Simulation summary

compound & space group & theory & result \\
\hline
Tl5S2I & No. 140 & r2SCAN+rVV10 & occupied I 5p band center relative to the valence band maximum -2.76 eV \\
Ag3F & No. 25 & r²SCAN & T_vis of a 10 nm film 58 %; width of the hyperbolic frequency range 1.26 eV; interband ε_2 averaged over 800–2500 nm 0.62 \\
Ba2GaGeAs & No. 11 & r2SCAN+rVV10 & bare plasma frequency ω_pl 0.26 eV; rms band velocity at the Fermi level 2.27 ×10⁵ m/s; smallest principal plasma frequency 0.12 eV; maximum plasma frequency 0.39 eV; resistivity–mean free path product along the best axis 957 ×10⁻¹⁶ Ω m² \\
AgBi(SO4)2 & No. 148 & r²SCAN & mean Bader charge on silver atoms 0.81 e; mean Bader charge on bismuth atoms 2.20 e; mean Bader charge on sulfur atoms 4.05 e; mean Bader charge on oxygen atoms -1.39 e \\